Computed values

r2SCAN+rVV10 predicts that tetragonal ZnBeSe2 (space group P-4m2, #115) (temperature: 300, grain: 20) has a lattice thermal conductivity along c at 300 K by the Boltzmann equation in r2SCAN of 19.05 W/(m K).
r2SCAN predicts that rhombohedral Cu3Au3Ta2Te8 (space group R3m, #160) (temperature: 300) has a lattice thermal conductivity along c at 300 K by the Boltzmann equation in r2SCAN of 1.83 W/(m K).
r2SCAN gives thortveitite-type In2Si2O7 (temperature: 300) a lattice thermal conductivity along c at 300 K by the Boltzmann equation in r2SCAN of 10.58 W/(m K).
r2SCAN+rVV10 gives Be3PoTe2 (space group P3m1) (temperature: 300) a lattice thermal conductivity along c at 300 K by the Boltzmann equation in r2SCAN of 26.96 W/(m K).
r2SCAN predicts that La3AgIn2S8 (space group I-42d) (temperature: 300) has a lattice thermal conductivity along c at 300 K by the Boltzmann equation in r2SCAN of 0.60 W/(m K).
r2SCAN predicts that trigonal InI3 (space group P-3, #147) (temperature: 300) has a lattice thermal conductivity along c at 300 K by the Boltzmann equation in r2SCAN of 0.39 W/(m K).
r2SCAN predicts that triclinic CuIn7Se10 (space group P1, #1) (temperature: 300) has a lattice thermal conductivity along c at 300 K by the Boltzmann equation in r2SCAN of 1.46 W/(m K).
r2SCAN predicts that orthorhombic ThRu2P2 (space group Pnma, #62) (temperature: 300) has a lattice thermal conductivity along c at 300 K by the Boltzmann equation in r2SCAN of 7.29 W/(m K).
r2SCAN+rVV10 gives tetragonal Be3SiSb2Te2 (space group P-4m2, #115) (temperature: 300) a lattice thermal conductivity along c at 300 K by the Boltzmann equation in r2SCAN of 45.17 W/(m K) and a rise in the lattice thermal conductivity in r2SCAN with dispersion forces at 300 K with one isotope of each element of 35.8 %.
r2SCAN gives Mg2GeO4 (space group Fd-3m) (temperature: 300) a lattice thermal conductivity along c at 300 K by the Boltzmann equation in r2SCAN of 34.37 W/(m K).
r2SCAN predicts that Mg4Cd2SeS5 (space group P3m1) (temperature: 300) has a lattice thermal conductivity along c at 300 K by the Boltzmann equation in r2SCAN of 3.01 W/(m K).
r2SCAN gives WN2 (space group P-6m2) (temperature: 300) a lattice thermal conductivity along c at 300 K by the Boltzmann equation in r2SCAN of 308.78 W/(m K).
r2SCAN+rVV10 predicts that InGa3S4 (space group Pnma) (temperature: 300) has a lattice thermal conductivity along c at 300 K by the Boltzmann equation in r2SCAN of 3.27 W/(m K).
r2SCAN+rVV10 predicts that orthorhombic Cs3TaTe4 (space group Pnma, #62) (temperature: 300) has a lattice thermal conductivity along c at 300 K by the Boltzmann equation in r2SCAN of 0.17 W/(m K).
r2SCAN+rVV10 gives tetragonal MgBeC (space group P4/nmm, #129) (temperature: 300) a lattice thermal conductivity along c at 300 K by the Boltzmann equation in r2SCAN of 11.26 W/(m K).
r2SCAN+rVV10 gives cubic CsRbTlAsTe3 (space group P213, #198) (temperature: 300) a lattice thermal conductivity along c at 300 K by the Boltzmann equation in r2SCAN of 0.26 W/(m K).